DFT results

HSEsol run on trigonal Co₂Si₃ (#164) finished: density of states within about 0.2 eV of the Fermi level = 0.212 states/eV per atom
vdW-DF run on RhSb (P63/mmc) finished: lowest optical phonon at the zone centre (negative if imaginary) = 99.06 cm⁻¹
DFT-PBEsol run on rhombohedral GaAl₂B₂N₅ (#160) finished: static dielectric constant = 10.7
PET-MAD-S 1.6 (machine-learned potential) run on KAlO2 (P-3m1) finished: mean lattice thermal conductivity at 300 K = 13.56 W/(m K), lattice thermal conductivity across the c axis at 300 K = 14.90 W/(m K), lattice thermal conductivity along the c axis at 300 K = 10.88 W/(m K), mean lattice thermal conductivity at 300 K with a single isotope of each element = 13.64 W/(m K)
EAM (force field) run on tetragonal FePdPt₂ (#123), +1.5% [110] uniaxial strain finished: energy relative to the unstrained cell = 1.993 meV/atom, uniaxial stress, positive in tension = 3.014 GPa
DFT (r2SCAN) run on hexagonal Ni₃In₂Ge (#191), biaxial ε∥ = -1.6%, (112̄0) plane finished: density of states within about 0.2 eV of the Fermi level = 0.533 states/eV per atom, energy relative to the unstrained cell = 5.157 meV/atom, mean in-plane stress, positive in tension = -3.158 GPa
DFT-PBEsol run on tetragonal In₅P₃Sb₂ (#119) finished: bulk modulus = 55 GPa
DFT (r2SCAN) run on Cu3Au-type TiPt₃, under an applied pressure of 4 GPa finished: density of states within about 0.2 eV of the Fermi level = 0.351 states/eV per atom, mean Fermi velocity = 2.876 10⁵ m/s